BaAg2IrF8 (P2/m, monoclinic), neutral Cu_i, 36-atom simulation cell by DFT-r2SCAN -> spin polarization near the Fermi level -47.53 %, total spin magnetic moment of the cell 2 μ_B, maximum spin magnetic moment on a single atom 0.455 μ_B